At the r2SCAN level, the beta1-NiZn (201) surface (no spin) shows a work function of 4.36 eV. According to HSE06, In5As3S3 in Cm, #8 has a theoretical least direct gap of 1.44 eV. According to r²SCAN's bands fitted to HSE06's (with spin-orbit coupling), InAl2P3 in Cc, #9 has a band gap of the bands used, in HSE06 with spin-orbit coupling of 2.29 eV. According to r2SCAN, Y2Au in Pnma, #62 has a width of the hyperbolic range of photon energy of 0.00 eV, a chroma C* of 10, a lightness L* of 77, a redness a* of -3, a yellowness b* of 9 and a least plasma energy over polarisations of 2.26 eV.